Computed values

Formula; Symmetry; Case; Theory; Result
ScPdAuAg intermetallic; I4̄m2; (100) face, thickness t = 8.0 Å; LDA; workfunction 4.21 eV
K4Ag2SbBi; Amm2; -; r2SCAN; Debye temperature from elastic constants 151.6 K
PuOF; P4/nmm; (100) face, thickness t = 9.8 Å; HSE06; E_vac − E_VBM 3.12 eV
KTlCl2; P4/mmm; -; HSE06; "calculated widest DOS gap near the Fermi level EF 2.954 eV; calculated energy of the lowest unoccupied state relative to the highest occupied state 2.954 eV"
PbSbO₂I; -; thin film exposing the (110) face, roughly 11 angstroms thick, using the ordered phase's crystallographic axes, outermost iodine atoms replaced by chlorine; HSE06; CBM depth below vacuum 2.95 eV
Sc2ZrPd; P4/mmm; (110) surface, 4.6 Å film; HISS; N(E) within ~0.2 eV of EF 0.965 states/eV per atom
Sr₂Ca₄La intermetallic; P3m1; -; r2SCAN; N(E) within ~0.4 eV of EF 1.325 states/eV per atom
ordered BaVNiAs₁.₅P₀.₅; C2; -; r2SCAN; "mass density 5.981 g/cm3; avg. NN distance rNN 2.556 angstrom; unit-cell parameter a 5.642 angstrom; b-axis lattice constant 13.07 angstrom; c lattice constant 5.643 angstrom; lattice angle β of the conventional cell 90.03 °"